formula, symmetry, case, theory, remark, work function φ [eV]
Pt3AgCu8, -, "thin film exposing the (001) face, about 13 Å thick ({111} on the underlying cubic axes), with Ni for the outermost Cu", HISS, "doubtful: the cells may differ in a second way, such as a distortion that only some of them made, so their differences needn't come from the stated change", 4.64
NbFe4Pt5, P4/mmm, "(101) surface, 10.8 Å film", GGA-PBEsol, -, 4.74